Calculations on Ga<sub>3</sub>InP<sub>3</sub>As (Pm) with r2SCAN meta-GGA yield a computed widest gap in the density of states around E<sub>F</sub> of 1.294 eV and a computed highest occupied to lowest unoccupied eigenvalue gap of 1.294 eV.

Calculations on AgAl4InSe8 (P-42m) with DFT (PBEsol) yield a hole effective mass m<sub>h</sub>* harmonically averaged over directions of 0.784 m₀, a Hill shear modulus of 17.70 GPa, a Young's modulus (Voigt–Reuss–Hill average) of 45.82 GPa, an elastic constant C<sub>11</sub> of 61.08 GPa, an elastic constant C<sub>12</sub> of 44.42 GPa and an elastic constant C<sub>13</sub> of 24.21 GPa.

Calculations on W substituting for Zr in YSc2ZrSb2 (I4mm) (1 in 5) with r2SCAN meta-GGA yield an average DOS within approximately ±0.4 eV of the Fermi level of 0.882 states/eV per atom.

Calculations on a S substitutional on Br (next to 1 Pd) in HgPdCs<sub>2</sub>Br<sub>6</sub> (I4/mmm) (1/24 substitution) with r2SCAN meta-GGA yield a cell spin magnetic moment of 1 μB.

Calculations on Al<sub>3</sub>Cu<sub>2</sub>NiHf<sub>2</sub>Sc (Amm2) with HSE06 hybrid DFT yield an average DOS within approximately ±0.4 eV of the Fermi level of 0.440 states/eV per atom.

With HSE06 hybrid DFT, we obtain for a Mn substitutional on Al (next to 6 Al and 6 Ti) in HfGa2-type Al<sub>2</sub>Ti (dopant: Mn, 6.25%) an average DOS within approximately ±0.4 eV of the Fermi level of 0.347 states/eV per atom, a spin polarization near the Fermi level of -3.97 %, a cell spin magnetic moment of 2.938 μB and a largest local spin magnetic moment μ<sub>spin</sub> of 3.903 μB.

With r2SCAN+rVV10, we obtain for tetragonal TiSnO<sub>3</sub> an elastic constant C<sub>13</sub> of 63.22 GPa, an elastic constant C<sub>33</sub> of 66.63 GPa, an elastic constant C<sub>44</sub> of 35.51 GPa and a Hill-averaged Poisson ratio of 0.274.

Calculations on a neutral Sb vacancy (next to 1 Ga and 3 In) in In4GaAs3Sb2 (Cm) (30-atom cell) with DFT-LDA (remark: doubtful: the moment doesn't fit the electron count, so bands are partly filled on this k-mesh) yield a cell spin magnetic moment of 0.587 μB and a largest local spin magnetic moment μ<sub>spin</sub> of 0.098 μB.

Calculations on Sr3CaAu8Al4 (Imm2) with DFT-LDA (remark: doubtful: it includes the strain energy of another functional's geometry) yield a mixing energy relative to CaAu<sub>2</sub>Al and SrAu<sub>2</sub>Al in the P63/mmc structure of 12.64 meV/atom.

Calculations on a neutral Fe monovacancy in PtFe<sub>2</sub> (Fd-3m) (simulation box of 24 atoms) with MS-PBEl yield an average DOS within approximately ±0.4 eV of the Fermi level of 0.582 states/eV per atom, a spin polarization near the Fermi level of -40.52 %, a cell spin magnetic moment of 44.94 μB and a largest local spin magnetic moment μ<sub>spin</sub> of 2.934 μB.

With r2SCAN+rVV10, we obtain for a Cd substitutional on Tl in AlTl<sub>2</sub>F<sub>5</sub> (Cmcm) (1/8 substitution) a cell spin magnetic moment of 1 μB and a largest local spin magnetic moment μ<sub>spin</sub> of 0.235 μB.

With PET-OMat-S (machine-learned potential), we obtain for NiCo<sub>3</sub>Ti<sub>2</sub>Ge<sub>4</sub> (C222) a ΔH<sub>f</sub> of -0.29 eV atom⁻¹.

With r2SCAN meta-GGA, we obtain for neutral antisite Si on the Rh sublattice in Rh<sub>3</sub>Zr<sub>2</sub>Si (R-3m) (simulation box of 24 atoms) (remark: doubtful: the result may have an error that comes from the set-up or the analysis) an average outward displacement of the defect's nearest neighbors of -0.013 Å.

With DFT (PBEsol), we obtain for AuIr<sub>2</sub>Lu<sub>2</sub>YMg<sub>3</sub> (Amm2) a ΔH<sub>f</sub> of -0.65 eV atom⁻¹.

Calculations on BeMg<sub>3</sub>Po<sub>4</sub> (P-43m) with DFT (PBEsol) (remark: doubtful) yield a mean clamped-ion dielectric constant of 7.867 and a polarization-averaged long-wavelength refractive index of 2.805.

Calculations on Zn<sub>4</sub>Ni<sub>2</sub>ScY<sub>5</sub> (C2/m) with r2SCAN meta-GGA yield a crystal density of 5.801 g/cm3, a mean distance to the closest neighbouring atom of 2.911 Å, an a of 9.918 Å, a lattice parameter b of 6.932 Å, a c-axis lattice parameter of 7.642 Å and a lattice parameter β (conventional cell) of 108.9 degrees.

Calculations on the Ga<sub>2</sub>Co (010) surface (Fddd) (4.3 Å thick film) with r2SCAN meta-GGA yield a surface energy per unit area of 1.45 J/m^2.

Calculations on MnAg<sub>2</sub>Cl<sub>5</sub> (P1) with DFT-LDA yield a largest local spin magnetic moment μ<sub>spin</sub> of 3.835 μB.

Calculations on the CuFeHf<sub>2</sub> (110) surface (P4/mmm) (8.8 Å thick film) with HSE06 hybrid DFT yield an average DOS within approximately ±0.2 eV of the Fermi level of 0.492 states/eV per atom, a spin polarization near the Fermi level of -10.43 % and a largest local spin magnetic moment μ<sub>spin</sub> of 1.994 μB.

With MACE-MPA-0 (machine-learned potential), we obtain for WMnFeAl (F-43m) a ΔH<sub>f</sub> of -0.22 eV atom⁻¹.

Calculations on a Pt substitutional on Ge in GeSb<sub>2</sub>Te<sub>4</sub> (R3m) (1/4 substitution) with r2SCAN+rVV10 yield a computed highest occupied to lowest unoccupied eigenvalue gap of 0.000 eV.

Calculations on Rh3Ga (I4/mmm) with PET-MAD-S 1.6 (machine-learned potential) yield a cell volume per atom of 13.7 Å³ per atom.

Calculations on a neutral Te vacancy (site 3 of 3) in In3GaTe4 (Pmmm) (32-atom cell) with DFT (PBEsol) yield an average DOS within approximately ±0.4 eV of the Fermi level of 0.396 states/eV per atom.

Calculations on the GaPd<sub>2</sub>La (11-20) surface (R-3m) (6.6 Å thick film) with TM (remark: doubtful: it includes the strain energy of another functional's geometry) yield a surface energy per unit area of 1.39 J/m^2.